Simulation summary

Nb7V2O10 (space group P4/mmm), gap: HSE06, wavelength: 443, period: 100, width: 30, height: 150
functional: r²SCAN+U, with independent particles
film n at 443 nm: 2.40
extinction coefficient k of the film at 443 nm: 1.93